Calculated properties

AlEt2Cl adsorbed on α-cristobalite SiO2(101) with 4.9 single silanols per nm², coverage 0.61 per nm², intact
functional: RPBE-D3//r2SCAN+rVV10
remark: the same calculation in r2SCAN+rVV10 missed its lab check; counts from the monomer, though the vapour can be largely dimers
adsorption energy (negative if bound): -1.23 eV